At the optB88-vdW//r2SCAN+rVV10 level, the reaction O-H* + GaCl3 → O-GaCl2* + HCl at a full inhibitor layer of aniline (bound by aniline + OH* → C6H6N* + H2O; 4.2 per nm²) on amorphous HfO2 with 6.7 OH per nm² (1.19 nm² cell) (remark: not checked against measurements; one patch of a glass that a learned potential made) shows a transition-state energy (relative to the separated reactants) of 0.42 eV, an activation barrier (from the adsorbed state) of 1.50 eV, a shift of the transition-state energy by the inhibitor (inhibited less uninhibited surface, each at its best site) of 1.51 eV, a reaction energy (from the separated reactants to the adsorbed products) of 0.36 eV and a reaction energy (from the separated reactants to the separated products) of -0.19 eV.